Calculated properties

Calculations on Rb2LiAsO4 (Cmc21) with DFT-PBE yield a density of 3.72 g/cm^3, a formation energy ΔEcp relative to the most competing phases of -28 meV atom⁻¹ and a cohesive energy of 4.09 eV/atom.
Calculations on CaSbF7 (P42/m, #84) with DFT-r2SCAN yield a formation energy from the elements of -3.0 eV/atom.